We ran DFT-r2SCAN on RhSbS [#198] and found that its hole mass (harmonic mean over directions) is 0.417 m_e.